DFT results

formula; symmetry; case; functional; result
Ca2BrClF2; #99; at 300 K; r2SCAN+rVV10; "median free path (heat carriers) 8.4 nm; median speed (heat carriers) 2.6 km/s; median lifetime (heat carriers) 3.4 ps"
Ba3Sr3Sb2N2; P63/mmc; holes; HSE06 with spin–orbit coupling; "highest power factor over relaxation time (300 K) 3.1 ×10¹⁰ W/(m K² s); highest power factor over relaxation time (600 K) 10 ×10¹⁰ W/(m K² s); highest power factor over relaxation time (900 K) 17 ×10¹⁰ W/(m K² s)"
AlInBaF6; #156; -; r²SCAN; "mean phonon frequency (Ba) 83 cm-1; mean phonon frequency (In) 75 cm-1; mean phonon frequency (Al) 452 cm-1; mean phonon frequency (F) 278 cm-1"
Zn2SiF8; #12; -; HSE06; "electronic permittivity 2.17; refractive index 1.47; birefringence 0.011; reflectance below the gap 0.037; electronic polarisability 7.95 Å³ per formula unit"
C12H12Ag2CoN8; #114; -; r2SCAN+rVV10; "mean phonon frequency (Ag) 117 cm-1; mean phonon frequency (Co) 236 cm-1; mean phonon frequency (C) 854 cm-1; mean phonon frequency (N) 731 cm-1; mean phonon frequency (H) 1638 cm-1"
Mn2CaF6; #136; -; r2SCAN+U and HSE06; "electronic permittivity 2.16; ionic permittivity 5.01; refractive index 1.47; birefringence 0.030; reflectance below the gap 0.036; electronic polarisability 8.39 Å³ per formula unit"
Sn2PO4Cl; #40; hole carriers; HSE06 with spin–orbit coupling; "Seebeck coefficient at 900 K (doping 1e+18 per cm³) 676 μV/K; Seebeck coefficient at 900 K (doping 1e+19 per cm³) 478 μV/K; Seebeck coefficient at 900 K (doping 1e+20 per cm³) 289 μV/K; Seebeck coefficient at 900 K (doping 1e+21 per cm³) 126 μV/K"
Ca2Ba2P2O; #139; -; HSE06 with spin–orbit coupling; "undoped conductivity over relaxation time (a, 600 K) 0.00012 ×10¹⁸ per Ω m s; undoped conductivity over relaxation time (a, 900 K) 0.0077 ×10¹⁸ per Ω m s; undoped conductivity over relaxation time (c, 600 K) 2e-05 ×10¹⁸ per Ω m s; undoped conductivity over relaxation time (c, 900 K) 0.0012 ×10¹⁸ per Ω m s"
InTe; #187; at 600 K; r2SCAN+rVV10; "cubic forces at classical thermal displacements percent of harmonic 28; four phonon percent of heat carrying phonons scattering 28; tunnelling percent of conductivity 2"
monoclinic BiSrO3; -; -; r²SCAN; "rms displacement along one axis at 0 K (Sr) 0.043 Å; rms displacement along one axis at 0 K (Bi) 0.029 Å; rms displacement along one axis at 0 K (O) 0.065 Å"
LaPO4; #180; at 300 K; r²SCAN; "cubic forces at classical thermal displacements percent of harmonic 13; four phonon percent of heat carrying phonons scattering 10; tunnelling percent of conductivity 6"
Zn4B6O12Te; I-43m; electrons; r2SCAN with spin–orbit coupling; "Seebeck coefficient at 900 K (doping 1e+18 per cm³) -532 μV/K; Seebeck coefficient at 900 K (doping 1e+19 per cm³) -335 μV/K; Seebeck coefficient at 900 K (doping 1e+20 per cm³) -154 μV/K"